DFT results

r²SCAN predicts that the Vac_{Ga}–S_{P} pair in 3C-GaP (charge -2, atom: P with 3 Ga at 2.31 to 2.32 Å, 2.1 Å from the defect) has a P Bader charge q (ground state) of -0.68 e and a defect-induced change in the Bader charge on phosphorus of 0.12 e.